BiTlKH [P3m1, trigonal] by DFT-HSE06 => average volume per atom 30.6 Å^3/atom